Calculated properties

CuAu6 (space group P4/mmm) by r2SCAN meta-GGA → copper electric field gradient (Vzz) -0.29 ×10²¹ V/m², asymmetry parameter η of the Cu EFG tensor 0.00, absolute value of the nuclear quadrupole coupling constant of copper 1.53 MHz, highest Cu NQR frequency 0.764 MHz
ScZrFeGe2 (space group C2/m) by r2SCAN meta-GGA → 46 component of the elastic stiffness tensor in Voigt notation 3.4 GPa